Calculated properties

trigonal ordered Sc$_{0.5}$Ga$_{0.5}$N (P3m1, No. 156) by GLLB-SC → electron band mass 0.24 m₀
trigonal HfSn$_3$S$_8$ (P3m1, No. 156) by rev-vdW-DF2 → electron band mass 0.48 m₀
In5Al3Pd2Ce (#8), +1.5% equibiaxial strain in (100) by GGA-PBEsol → magnetic moment per atom 0.09 μB/atom
rhombohedral PdAu$_2$Sn$_4$ (R$\bar{3}$m, No. 166) by HSE12s → calculated E$_{gap}$ 0.00 eV
La2VAlO6 (P4/mmm) by WC → near-Fermi-level density of states (DOS, window half-width ≈ 0.2 eV) 0.196 states/eV per atom, spin polarization around the Fermi energy 99.93 %, max. atomic spin moment m$_s$ 1.299 μ_B
orthorhombic Ga$_3$AlNP$_3$ (Pmm2, No. 25) by GGA-PBEsol → m$_h$* (harmonic average over directions) 0.223 m₀
orthorhombic AlIn$_2$Sb$_3$ (Imm2, No. 44), +2% [100] uniaxial strain, lateral dimensions fixed by GGA-PBEsol → near-Fermi-level density of states (DOS, window half-width ≈ 0.4 eV) 0.351 states/eV per atom, strain energy per atom 4.500 meV atom⁻¹, σ (uniaxial, tension positive) 2.747 GPa
TiSi (Cmmm), +1% uniaxial strain along [001] by GW (G0W0 from PBE) → near-Fermi-level density of states (DOS, window half-width ≈ 0.2 eV) 0.524 states/eV per atom, avg. Fermi velocity v$_F$ 4.736 10⁵ m/s
trigonal Cd$_2$SnS$_3$ (P$\bar{3}$m1, No. 164) by HSE06 (remark: doubtful: it includes the strain energy of another functional's geometry) → formation energy per atom -0.51 eV/atom
HfZrTi2Cr2Ru2 (P-4m2, no. 115) by rVV10 → magnetic moment per atom 0.33 μB/atom
CuFe2Se4 (C2/m) by PBEsol+SOC (remark: doubtful: the result may owe much to the strain of another method's geometry) → magnetic moment per atom 0.56 μB/atom
CaTiP2O8 (C2/m) by r2SCAN+rVV10 (remark: doubtful) → m$_h$* (harmonic average over directions) 3.483 m₀
orthorhombic WAs$_2$ (tungsten diarsenide) (Cmc2$_1$, No. 36), [001] axis strained uniaxially by -1% by r²SCAN → near-Fermi-level density of states (DOS, window half-width ≈ 0.2 eV) 0.183 states/eV per atom, strain energy per atom 1.235 meV atom⁻¹, σ (uniaxial, tension positive) -2.253 GPa
tetragonal V$_4$CrSi$_3$ (I4/mcm, No. 140) by r²SCAN → calculated E$_{gap}$ 0.00 eV
lonsdaleite silicon, +0.75% shear, axes [11$\bar{2}$0] and [0001] by HSE06 → mean nearest-neighbor separation 2.349 Å, smallest first-neighbour distance of silicon 2.349 Å, maximum distance from Si to its first-shell neighbors 2.369 Å
hexagonal ScPd$_6$Pb$_2$ (P$\bar{6}$2m, No. 189) by GGA-PBEsol → bulk elastic modulus 132 GPa
monoclinic Cs$_4$BiSbO$_5$ (Cm, No. 8) by MACE-MPA-0+D3(BJ) (machine-learned potential) → mean atomic volume 28.0 A^3/atom
orthorhombic Ca$_2$SnO$_4$ (calcium orthostannate) (Pbam, No. 55), under biaxial strain of +3% in the (100) plane, other dimensions fixed by r²SCAN → calculated lowest direct band-gap energy E$_{dir}$ 3.106 eV [experimental value: unstrained Ca2SnO4 (Pbam): band gap 5.05 eV]
monoclinic ordered Ta$_{0.25}$Nb$_{0.75}$As (Cm, No. 8) by GGA-PBEsol → formation energy per atom -0.71 eV/atom
PtAl5 (P-3m1) by GGA-PBEsol → mean atomic volume 15.8 A^3/atom
triclinic C$_3$H$_7$PO$_2$ (P$\bar{1}$, No. 2), at a pressure of 4 GPa by r2SCAN+D3(BJ) → calculated lowest direct band-gap energy E$_{dir}$ 4.162 eV
tetragonal CoSi$_4$O$_{10}$ (P4/ncc, No. 130) by BEEF-vdW → mean atomic volume 13.8 A^3/atom
C6Cl2N2S4 (P21/c) by r2SCAN+D4 (remark: doubtful) → m$_h$* (harmonic average over directions) 3.418 m₀
trigonal Ge$_8$SiC$_7$ (P3m1, No. 156), +0.8% equibiaxial strain in (0001) by rev-vdW-DF2 → near-Fermi-level density of states (DOS, window half-width ≈ 0.4 eV) 0.250 states/eV per atom, strain energy per atom 1.402 meV atom⁻¹, average in-plane stress (tensile positive) 1.902 GPa